Al2Ca3O6 in P1, triclinic by hybrid DFT (HSE06) -> calculated band gap E_g 5.13 eV
AlInO3 in P63/mmc, hexagonal by DD-RSH-CAM with spin-orbit coupling -> calculated band gap E_g 5.54 eV
SnCd7Cu16Si8Se24S8 in Cm, monoclinic by HSEsol -> calculated band gap E_g 1.61 eV
AlSiTe in R-3m, rhombohedral by hybrid DFT (HSE06) -> calculated band gap E_g 1.81 eV